Calculated properties

GeBiSbTe4 [R3m, #160] (uniaxially strained by +2.4% along [1-100], zero transverse strain) was studied in rev-vdW-DF2, where its ΔE vs. the undeformed cell equals 3.944 meV/atom and its σ (uniaxial, tension positive) equals 1.656 GPa.
ZrSiGe2 [P3m1, #156] was studied in rSCAN, where its near-Fermi-level density of states (DOS, window half-width ≈ 0.2 eV) equals 0.262 states/eV per atom and its average Fermi velocity equals 2.239 10⁵ m/s.
SrPbO3 [Pm-3m, #221] was studied in AM05, where its vL (polycrystal) equals 5.264 km s⁻¹, its aggregate shear-wave velocity VS equals 2.944 km s⁻¹ and its elastic-constant Debye temperature TD equals 391.2 K.
When CdTe (Fm-3m) is measured, the bulk modulus is 68.7 GPa (6-coordinate, high-pressure phase). Within PBE, rock-salt CdTe [Fm-3m, #225] is found to have an incompressibility of 47 GPa.
Pb2ZrTiO6 [I4mm] (+1.5% biaxial strain in the (001) plane) was studied in PBEsol, where its unit-cell parameter a equals 5.754 Å, its c-axis length equals 8.157 Å, its calculated density equals 7.988 g/cm³, its ⟨dNN⟩ equals 2.065 Å, its smallest first-neighbour distance of zirconium equals 1.956 Å and its first-shell Zr bond distance (max.) equals 2.264 Å.
TiMo3S8 [P-6m2, #187] was studied in r2SCAN+rVV10, where its formation energy equals -1.15 eV atom⁻¹.
Within LDA, graphite (C) [P63/mmc] (-0.5% biaxial strain in the (0001) plane) is found to have a ΔE vs. the undeformed cell of 1.965 meV/atom and a mean biaxial stress (tension positive) of -6.749 GPa.
Within PBEsol, BaCaTi2O6 [P4mm, #99] (lattice fixed to that of BaSrTi2O6) is found to have a lowest zone-center optical phonon frequency (negative if imaginary) of -112.2 cm-1, an orientationally averaged electronic relative permittivity εr,∞ of 6.145, a long-wavelength refractive index n∞ averaged over polarisation directions of 2.479 and a birefringence (ne − no) of -0.102.
Within PBEsol, Ca2In2O5 [I4/mmm, #139] is found to have a relative total energy (Ima2 phase taken as zero) of 439.9 meV/atom.
Within PBEsol, CrGaF5 [Immm, #71] is found to have a volume of 12.8 Å³ per atom.
Within PBEsol, ordered W0.125Mo0.875 [P2/m, #10] ([001]–[010] shear strain: +2.4%) is found to have a ⟨dNN⟩ of 2.683 Å, a smallest first-neighbour distance of molybdenum of 2.679 Å and a first-shell Mo bond distance (max.) of 2.742 Å.
Within SCAN, Ca2TiVO6 [P4/mmm, #123] (lattice fixed to that of Sr2TiVO6) is found to have a near-Fermi-level density of states (DOS, window half-width ≈ 0.2 eV) of 0.191 states/eV per atom, a degree of spin polarisation around EF of 99.75 % and a largest local magnetic moment (spin contribution) of 0.974 μB.
Measurements on unstrained NiSe (phase not stated) find a density of 7.2 g/cm³ (300 K). NiSe [Fm-3m, #225] (+0.5% biaxial strain parallel to (001)) was studied in PBEsol, where its calculated density equals 7.705 g/cm³, its ⟨dNN⟩ equals 2.445 Å, its smallest first-neighbour distance of selenium equals 2.445 Å, its first-shell Se bond distance (max.) equals 2.463 Å and its out-of-plane strain normal to (001) equals -0.248 %.
Within WC, a two-dimensional structure of Sn2CO2 (in-plane strain: +3%, biaxial) is found to have a ΔE vs. the undeformed cell of 14.93 meV/atom and a mean in-plane 2D stress (positive = tensile) of 3.072 N/m.
Cd2HgSe3 [P3m1, #156] was studied in PET-MAD-S 1.6 (machine-learned potential), where its Voigt–Reuss–Hill shear modulus equals 14.29 GPa, its VRH Young's modulus equals 38.98 GPa, its c11 equals 71.62 GPa, its c12 equals 37.93 GPa, its c13 equals 33.57 GPa and its c33 equals 74.82 GPa.
Ga3AlP3As [Amm2] (+2.4% uniaxial strain along [100]) was studied in PET-OMAD-S+D3(BJ) (machine-learned potential), where its ΔE vs. the undeformed cell equals 3.880 meV/atom and its σ (uniaxial, tension positive) equals 2.559 GPa.